CH3C(O)2CHC(CH3)O* → acac* + O* on the Ir(100) surface, acac: acetylacetonate by RPBE//rev-vdW-DF2 (remark: not checked against measurements) → energy change of the surface reaction, each species adsorbed on its own -0.52 eV
clean (111) surface of Rh, reaction Cl* + SiMe3* → SiMe3Cl (ligand's removal by a reducing agent's fragment; following SiMe3Cl → SiMe3* + Cl*; the grafted Si is bonded to one Rh of the surface), 0.99 nm² slab cell by rev-vdW-DF2//r2SCAN+rVV10 (remark: not checked against measurements; its electronic state is in doubt; r2SCAN+rVV10's magnetism here may be an artefact) → net reaction energy to the desorbed, separated products 1.51 eV, reaction energy to the adsorbed products, before desorption 0.84 eV, ΔE_des of the gaseous product 0.67 eV
reaction NH* + O* → OH* + N* on Al/Cu-terminated η2-CuAl(001) (axes b < c < a) by RPBE//rev-vdW-DF2 (remark: not checked against measurements) → energy change of the surface reaction, each species adsorbed on its own 0.61 eV
amorphous SiO2 with 4.1 OH per nm², reaction O-H* + O-BF2* → (O)2BF* + HF (later ligand exchange; following O-H* + BF3 → O-BF2* + HF; the grafted B is bonded to one O and one OH of the surface), 1.45 nm² cell by HSE06-D3(BJ)//r2SCAN+rVV10 (remark: not checked against measurements; one patch of a glass that a learned potential made) → E(separated products) − E(initial state) 0.75 eV, reaction energy, separated-product limit, at the best site found 0.55 eV, reaction energy to the adsorbed products, before desorption 0.51 eV, energy required to desorb the gaseous product 0.25 eV
the reaction Al(CH3)3I* + MoO2I* → Al(CH3)2I* + MoO2(CH3)I* on Mo(111) by r2SCAN+rVV10//rev-vdW-DF2 (remark: this method puts whole depositions too far uphill; a pose with a barely broken bond is lower) → energy change of the surface reaction, each species adsorbed on its own -1.49 eV
formation of Al(CH3CH(CH2)CH3)(Cp)* and CH3CH(CH2)CH3* from Al(CH3CH(CH2)CH3)2(Cp)* on RuAl(110) terminated by both Al and Ru atoms by optB88-vdW//rev-vdW-DF2 (remark: this method puts whole depositions too far uphill; an adsorbate's ring lies on the surface, and has nearly left its metal) → energy change of the surface reaction, each species adsorbed on its own -0.08 eV
β-Si3N4(0001) with 6.0 NH2 and 6.0 NH per nm², reaction N-SiH2(NHtBu)* + NH2 → N-SiH(NHtBu)* + NH3 (hydrogen abstraction by a radical; following N-H* + SiH2(NHtBu)2 → N-SiH2(NHtBu)* + tBuNH2; the grafted Si is bonded to one NH of the surface), 1.50 nm² cell by r2SCAN+rVV10 (remark: not checked against measurements) → E(separated products) − E(separated reactants) -0.78 eV, reaction energy from separated reactants to separated products at the most favorable site found -0.85 eV, relative energy of the adsorbed product state before desorption (separated reactants = 0) -1.09 eV, energy required to desorb the gaseous product 0.31 eV
elementary step AlH(CH3)2* → Al(CH3)2* + H* on the Al/Ni-terminated NiAl(110) surface precovered by 1.2 iPr-dad nm⁻², 1.64 nm² cell, iPr-dad: 1,4-diisopropyl-1,4-diazabutadiene by RPBE//rev-vdW-DF2 (remark: this method puts whole depositions too far uphill) → energy change of the surface reaction, each species adsorbed on its own -0.06 eV
the reaction Ta(CH3)NCl2* → TaNCl2* + CH3* on N-terminated ε-TaN(10-11) by optB88-vdW//rev-vdW-DF2 (remark: this method puts whole depositions too far uphill) → energy change of the surface reaction, each species adsorbed on its own -0.55 eV
reaction CH3OH* + O* → CH3O* + OH* on Ru(0001) precovered with 5.9 O per nm², simulation cell of 1.02 nm² in the surface plane by RPBE//rev-vdW-DF2 (remark: not checked against measurements) → energy change of the surface reaction, each species adsorbed on its own 0.44 eV
reaction Ni(tmeda)Cl2* → Ni(CH3N(CH2)CH2CH2N(CH3)CH3)Cl2* + H* on Al-terminated Ni2Al3(10-11), tmeda: tetramethylethylenediamine by r2SCAN+rVV10//rev-vdW-DF2 (remark: this method puts whole depositions too far uphill; may be bound too weakly, as this method favours another spin) → energy change of the surface reaction, each species adsorbed on its own -0.28 eV
clean Si(001)-(2×1) apart from the reaction site, reaction Si2H5* → SiH(SiH3)* + H* (decomposition of an adsorbed fragment; the group's H moves to a surface Si atom that is two bonds from its site, and its Si atom bonds to a surface Si atom that is two bonds from its site) at the two atoms of one dimer (Si-Si2H5 and Si-H), 2.36 nm² slab cell by HSE06-D3(BJ)//r2SCAN+rVV10 (remark: not checked against measurements; a bare dimer is flat rather than buckled in some state; its electronic state is in doubt; the reference surface relaxed to a lower form) → ΔE to the best-site product found -0.68 eV